DFT results

WSnS₂Se₂ (P-6m2) by r²SCAN+D3(BJ) => calculated bandgap 0.00 eV
PtZn₂Sn (P6₃/mmc) by PET-OMat-S (machine-learned potential) => elastic stiffness constant C11 81.35 GPa, elastic stiffness constant C12 160.5 GPa, elastic stiffness constant C13 47.43 GPa, elastic stiffness constant C33 108.9 GPa, elastic stiffness constant C44 7.46 GPa
lead monotelluride (P6₃/mmc) by hybrid DFT (HSE06) => calculated min. direct gap 0.520 eV [lab value: PbTe (rocksalt, Fm-3m): smallest direct gap 0.32 eV (300 K)]
CdN6 (P21/c), on the lattice of ZnN6 by HSE06+D3(BJ) => calculated min. direct gap 4.077 eV